Within PBEsol, Si: the Si(001) surface with 4 O added, structure e2a0dd is found to have an E_rel (start = 0) of -2.11 eV.